ThBi₂ (#129) by r²SCAN+rVV10 -> net magnetic moment μ 0.00 μ_B/atom